{"formula": "AuAgCl6", "sg": "P312, no. 149", "xc": "SevenNet-0 (machine-learned potential)", "wavenumber of the lowest-lying optical phonon at the Brillouin zone centre (negative if imaginary) [cm-1]": 25.83}
{"formula": "ZnHgO2", "sg": "C2/c", "case": "-4.5% biaxial strain in the (001) plane", "xc": "r2SCAN", "wavenumber of the lowest-lying optical phonon at the Brillouin zone centre (negative if imaginary) [cm-1]": 43.06}
{"formula": "Ta2AgBr12", "sg": "P-1, no. 2", "xc": "rVV10", "wavenumber of the lowest-lying optical phonon at the Brillouin zone centre (negative if imaginary) [cm-1]": 27.17}
{"formula": "CuSnBi", "sg": "P6_3mc, no. 186", "xc": "optB88-vdW", "wavenumber of the lowest-lying optical phonon at the Brillouin zone centre (negative if imaginary) [cm-1]": 29.55}
{"formula": "SrMg7O8", "sg": "P3m1, no. 156", "xc": "r²SCAN+D3(BJ)", "wavenumber of the lowest-lying optical phonon at the Brillouin zone centre (negative if imaginary) [cm-1]": 106.1, "⟨ε∞⟩": 2.938, "polarization-averaged long-wavelength refractive index": 1.714, "birefringence Δn (ne − no)": 0.003}
{"formula": "wurtzite CdO", "xc": "vdW-DF3-opt2", "wavenumber of the lowest-lying optical phonon at the Brillouin zone centre (negative if imaginary) [cm-1]": 52.73}
{"formula": "Hg3Zn4Se7", "sg": "I-4m2, no. 119", "xc": "PET-OMAD-S (machine-learned potential)", "wavenumber of the lowest-lying optical phonon at the Brillouin zone centre (negative if imaginary) [cm-1]": 22.14, "mean phonon thermal conductivity κph at a temperature of 300 K [W m⁻¹ K⁻¹]": 1.822, "κph(300 K) perpendicular to the c axis [W m⁻¹ K⁻¹]": 2.189, "average κL at 300 K (isotopically pure) [W m⁻¹ K⁻¹]": 1.839}
{"formula": "V5Al", "sg": "Cmmm, no. 65", "case": "at 10 GPa", "xc": "PET-OMat-S (machine-learned potential)", "wavenumber of the lowest-lying optical phonon at the Brillouin zone centre (negative if imaginary) [cm-1]": 155.2}
{"formula": "MgLu3O", "sg": "Pm-3m", "xc": "LDA", "wavenumber of the lowest-lying optical phonon at the Brillouin zone centre (negative if imaginary) [cm-1]": 99.45}
{"formula": "KPd2H", "sg": "Fd-3m, no. 227", "xc": "PBEsol", "wavenumber of the lowest-lying optical phonon at the Brillouin zone centre (negative if imaginary) [cm-1]": 67.24, "birefringence Δn (ne − no)": 0.000}
{"formula": "PdZn5", "sg": "P-62m, no. 189", "xc": "HSE06", "wavenumber of the lowest-lying optical phonon at the Brillouin zone centre (negative if imaginary) [cm-1]": 102.0}
{"formula": "Kr", "sg": "P63/mmc", "xc": "LDA", "wavenumber of the lowest-lying optical phonon at the Brillouin zone centre (negative if imaginary) [cm-1]": 30.67}
{"formula": "Hf3TiIn", "sg": "Imm2, no. 44", "xc": "PBEsol", "wavenumber of the lowest-lying optical phonon at the Brillouin zone centre (negative if imaginary) [cm-1]": 53.16}
{"formula": "Ag2CdSiS3Te", "sg": "Cm, no. 8", "xc": "r2SCAN", "wavenumber of the lowest-lying optical phonon at the Brillouin zone centre (negative if imaginary) [cm-1]": 35.95}
{"formula": "GaAlNP", "sg": "P3m1", "xc": "PET-OMat-S (machine-learned potential)", "wavenumber of the lowest-lying optical phonon at the Brillouin zone centre (negative if imaginary) [cm-1]": 108.2}
{"formula": "Ti4TaAg3Al2", "sg": "P4mm, no. 99", "xc": "MACE-MPA-0 (machine-learned potential)", "wavenumber of the lowest-lying optical phonon at the Brillouin zone centre (negative if imaginary) [cm-1]": 48.60}
{"formula": "Mg2ZnSe2Te", "sg": "I-4m2, no. 119", "case": "on the lattice of Cd2ZnSe2Te", "xc": "PET-OMat-S (machine-learned potential)", "wavenumber of the lowest-lying optical phonon at the Brillouin zone centre (negative if imaginary) [cm-1]": 52.42}
{"formula": "KZn4P2As", "sg": "P4/mmm, no. 123", "xc": "PBEsol", "wavenumber of the lowest-lying optical phonon at the Brillouin zone centre (negative if imaginary) [cm-1]": -34.85}
{"formula": "Rb2LiBi", "sg": "Cmcm, no. 63", "case": "-2% biaxial strain in the (001) plane", "xc": "PET-OMat-S (machine-learned potential)", "wavenumber of the lowest-lying optical phonon at the Brillouin zone centre (negative if imaginary) [cm-1]": 34.89}
{"formula": "GaSb6P2As5", "sg": "R3m", "xc": "r2SCAN", "wavenumber of the lowest-lying optical phonon at the Brillouin zone centre (negative if imaginary) [cm-1]": 30.31}
{"formula": "Ag2GeS2Te", "sg": "Cmc21", "case": "+1.5% shear strain between [010] and [001]", "xc": "HSE06", "wavenumber of the lowest-lying optical phonon at the Brillouin zone centre (negative if imaginary) [cm-1]": 29.58}
{"formula": "Ca2CuO3", "sg": "Immm, no. 71", "case": "+2% biaxial strain in the (100) plane, other dimensions held", "xc": "HSE06", "wavenumber of the lowest-lying optical phonon at the Brillouin zone centre (negative if imaginary) [cm-1]": 153.1}
{"formula": "Ca2Sc2O5", "sg": "P4/mmm, no. 123", "xc": "MACE-MPA-0+D3(BJ) (machine-learned potential)", "wavenumber of the lowest-lying optical phonon at the Brillouin zone centre (negative if imaginary) [cm-1]": -131.3}
{"formula": "Lu2InSn3O6", "sg": "C2/m, no. 12", "xc": "PBEsol", "wavenumber of the lowest-lying optical phonon at the Brillouin zone centre (negative if imaginary) [cm-1]": 47.20}